Simulation summary

Q: What does scalar-relativistic PBE0 give for an isolated Ru⁰–Pt⁰ atom pair (lowest electronic state found, relative to the separated-atom limit) (remark: not checked against measurements)?
A: The V(r = 0.4 Å) is 7760.7 eV, the V(r = 0.45 Å) is 5386.2 eV, the V(r = 0.5 Å) is 3825.6 eV, the V(r = 0.6 Å) is 2082.1 eV, the V(r = 0.7 Å) is 1198.6 eV and the V(r = 0.8 Å) is 699.2 eV.

Task: estimate the LAK on r2SCAN geometries result for an O atom (neighbours Zn at 1.94 Å (which has 4 O), Zn at 1.97 Å (4 O), In at 2.13 Å (6 O); 2.43 Å from the defect) at an O vacancy (charge +2; the missing O was bonded to 4 In; nearest metals In at 2.1 Å, In at 2.3 Å, In at 2.3 Å, In at 2.6 Å and Zn at 3.0 Å) in amorphous In-Zn mixed oxide with a molar In-to-Zn ratio of 1:1 (remark: such values missed their lab check; a learned potential made the glass).
Answer: ¹⁷O quadrupole coupling constant (C_Q) 3.51 MHz and asymmetry parameter of the nuclear quadrupole interaction 0.72

Q: What does ωB97M-V//r2SCAN+rVV10 give for the reaction ZnCl2(NMe3)* + NMe3(g) → ZnCl2(NMe3)2* at a top Zn atom (originally bonded to 3 O) on clean wurtzite ZnO(10-10) surface (in-plane supercell area: 1.34 nm2) (remark: not checked against measurements; a state may be metastable)?
A: The reaction energy of the ligand uptake step is -0.65 eV.

Q: What does harmonic transition-state theory on optB88-vdW//rev-vdW-DF2 give for the bond scission of adsorbed MoO(CH3)Cl that gives MoO(CH3)* and Cl* on molybdenum (110) (remark: the same calculation in rev-vdW-DF2 missed its lab check on barriers)?
A: The decadic logarithm of the forward rate coefficient in s⁻¹ at 200 °C is 11.5, the decadic logarithm of the forward rate coefficient in s⁻¹ at 300 °C is 11.8, the decadic logarithm of the forward rate coefficient in s⁻¹ at 400 °C is 12.1 and the lg(k_rev/s⁻¹) at 300 °C, site-normalised, unit coverages is 7.3.

Q: What does r2SCAN+rVV10 give for wz-AlN:Li,Hf with 12.5% Li and 25% Hf as percentages of all cation sites (0 GPa, Al30Hf12Li6N48 quasirandom supercell, single configuration, one polar domain) (remark: not checked against measurements)?
A: The elastic constant C11 is 281 GPa, the elastic constant C12 is 132 GPa, the elastic constant C13 is 123 GPa, the elastic constant C33 is 161 GPa and the elastic constant C44 is 104 GPa.

Q: What does HSE06 (relaxed in HSE06) give for F interstitial in amorphous In-Ga-O (In:Ga = 3:1) (Fermi energy at EC, chemical potential set by ½F2) (remark: a learned potential made the glass; not checked against measurements)?
A: The standard deviation of the site-dependent formation energy for the charge state q = -1 is 0.22 eV.

Q: What does HSE06 on r2SCAN geometries give for Al on Ga's site at the perfect basal screw dislocation in GaN [P63mc] (Burgers vector 1/3⟨11-20⟩, line along ⟨11-20⟩, core structure: shuffle set, in the middle of a six-membered ring, one defect per 12.7 Å of line) (remark: the same calculation in r2SCAN missed its lab check in Si)?
A: The defect–dislocation binding energy at EF = EV + 0.16 eV, positive for attraction is -0.01 eV and the defect–dislocation binding energy at EF = EV + 2.98 eV, positive for attraction is -0.01 eV.

Q: What does PBEsol ΔSCF on r2SCAN geometries give for an oxygen monovacancy next to substitutional magnesium on the hafnium site in ordered Hf0.5Zr0.5O2 [Pc] (polar orthorhombic phase, Hf and Zr in alternate (001) planes, charge 0, on the O site with 2 Hf at 2.04 to 2.13 Å and 1 Zr at 2.17 Å, atom: Mg with 6 O at 2.04 to 2.42 Å, part of the defect) (remark: such values missed their lab check, which had only other elements; the frozen core may make Mg's shifts 10 to 20% too large)?
A: The ΔEB(Mg 2p) relative to Mg_Hf (q = -2) is 0.42 eV.

Task: estimate the LAK on r2SCAN geometries result for an O atom (neighbours Ga at 1.81 Å (which has 4 O), Ga at 1.87 Å (4 O), Ga at 1.91 Å (4 O); 2.42 Å from the defect) at an O vacancy (charge +2; the missing O was bonded to 2 In and 2 Ga; nearest metals Ga at 2.3 Å, In at 2.3 Å, Ga at 2.6 Å, In at 2.6 Å and In at 3.4 Å) in amorphous oxide with a metal composition of In:Ga:Zn = 4:2:3 (remark: such values missed their lab check; a learned potential made the glass).
Answer: ¹⁷O quadrupole coupling constant (C_Q) 5.49 MHz and asymmetry parameter of the nuclear quadrupole interaction 0.29

Task: estimate the r2SCAN result for Heusler Ni2HfAl [Fm-3m] (remark: not checked against measurements).
Answer: Hf s-orbital share of the PDOS at EF 1 %, Hf d contribution to the projected density of states at the Fermi level 27 %, Al s-orbital share of the PDOS at EF 1 %, Al p-orbital share of the PDOS at EF 14 %, Ni s-orbital share of the PDOS at EF 4 % and Ni p-orbital share of the PDOS at EF 2 %

Q: What does LAK on r2SCAN geometries give for a Zn atom (bonded to 4 O; 3.27 Å from the defect) at interstitial H (charge -1; as H on metal; nearest metals Zn at 1.6 Å, In at 2.0 Å, Zn at 3.2 Å, Zn at 3.3 Å and In at 3.7 Å) in low-density a-InGaZnO4 model with ρ = 5.53 g·cm⁻³ (remark: such values missed their lab check; a learned potential made the glass; usually not the lowest form at this charge)?
A: The ⁶⁷Zn NMR quadrupolar coupling parameter C_Q is 26.6 MHz.

Q: What does r2SCAN+rVV10//rev-vdW-DF2 give for the surface reaction Ti(CH3)(NH3)Cl3_ads → Ti(CH3)(NH2)Cl3_ads + H_ads on TiN(100), N/Ti termination (remark: the same calculation in rev-vdW-DF2 missed its lab check)?
A: The activation barrier relative to the adsorbed reactant is 1.47 eV.